DFT results

At the DFT-PBEsol level, a neutral missing calcium atom in Ca2ZnGa4Al3 in P-4m2, tetragonal (30-atom cell, from the pure elements) shows a formation energy of 2.57 eV.

At the hybrid DFT (HSE06) level, phosphorus incorporated on the platinum sublattice in PtTe in R-3m, rhombohedral (1 in 14) shows a density of states within about 0.4 eV of the Fermi level of 0.393 states/eV per atom.

At the DFT-PBEsol level, a neutral missing silicon atom (site 2 of 11) in Ge4Si11C in Cm, monoclinic (32-atom cell) shows a density of states within about 0.4 eV of the Fermi level of 0.165 states/eV per atom.

According to r2SCAN+SOC, silver incorporated on the gold sublattice in YAuSi in P31m, trigonal (1 in 9) has a substitution energy of 0.64 eV.

According to r2SCAN+SOC, TaVB3 in Cmcm, orthorhombic has a density of states within about 0.2 eV of the Fermi level of 0.320 states/eV per atom.

At the DFT (r2SCAN) level, In2AlPSb2 in Pm, monoclinic shows a median energy of the optical transitions of 3.672 eV.

According to r2SCANh, In8PAs7 in Cm has a calculated widest gap near the Fermi level of 0.715 eV and a calculated gap between filled and empty levels of 0.715 eV.

According to AM05, a neutral missing zinc atom (site 1 of 2) in MgZn6O7 in R3, rhombohedral (28-atom cell) (remark: doubtful: the moment doesn't fit the electron count, so bands are partly filled on this k-mesh) has a net spin moment of the cell of 1.841 μB and a largest spin moment on one atom of 0.213 μB.